- tetragonal LaOCl (P4/nmm), (100) surface, 8.3 Å film: r²SCAN surface energy σ 0.7 J m-2
- α-Zr, (0001) face, 10.2 Å thick layer: LDA surface energy σ 1.9 J m-2; vs expt.: Zr (α (hcp), P63/mmc): mean surface energy 1.9 J/m²
- B2 ZnTi (No. 221), (110) face, 6.6 Å thick layer: PBEsol surface energy σ 2.1 J m-2
- thortveitite-type In2Ge2O7 (C2/m), (110) surface, 10.6 Å film: PBEsol+D3 surface energy σ 1.1 J m-2
- MgZnTe2 (P3m1), (11-20) surface, 8.8 Å film: PET-MAD-S 1.6 (machine-learned potential) surface energy σ 0.3 J m-2
- ordered Ga0.5Al0.5P (No. 156), (11-20) face, 7.7 Å thick layer: r²SCAN surface energy σ 0.9 J m-2
- WHf (No. 65), (100) face, 6.7 Å thick layer: LDA (remark: doubtful: it includes the strain energy of another functional's geometry) surface energy σ 2.7 J m-2
- VNbO4 (Imm2), (100) surface, 3.9 Å film: PBEsol surface energy σ 0.5 J m-2
- GaIn4P3As2 (No. 160), (11-20) face, 4.2 Å thick layer: MACE-MPA-0 (machine-learned potential) surface energy σ 0.4 J m-2
- L10 FePd (P4/mmm), (110) surface, 9.6 Å film: MACE-MPA-0 (machine-learned potential) surface energy σ 1.7 J m-2
- MoTi3Si2C6 (No. 5), (100) face, 4.8 Å thick layer: PET-MAD-S 1.6 (machine-learned potential) surface energy σ 1.8 J m-2
- hcp Hf (No. 194), (10-10) face, 10.9 Å thick layer: PBEsol surface energy σ 2.0 J m-2